DFT results

We ran r²SCAN ΔSCF on r²SCAN+rVV10 geometries on an S atom (bonded to O and Si of the surface) of adsorbed atomic S on amorphous SiO2 with 4.1 OH per nm² (coverage 0.69 per nm²) (remark: its lab check passed, but had no case like this; one small patch, and a learned potential made the glass; the surface is metastable, as it has a lower form; a bond of the surface opens) and found that its core-level S 2p3/2 binding energy (from the vacuum level of the adsorbate-free surface, calibrated to one measured line) is 169.85 eV.